Simulation summary

Q: What does PBEsol on HSE06 geometries give for the point defect Os_i in Si (charge -1, spin 1/2, about D2d symmetry, nucleus: Si with 4 Si at 2.35 to 2.38 Å and 1 Os at 2.70 Å, 2.7 Å from the atom with the most spin, mean of 4 alike) (remark: rough, as it's sensitive to the k-mesh; the isotropic part lacks core polarization)?
A: The ²⁹Si isotropic hyperfine coupling constant is 6.73 MHz and the axial component b of the ²⁹Si hyperfine tensor (A∥ = a + 2b) is 0.54 MHz.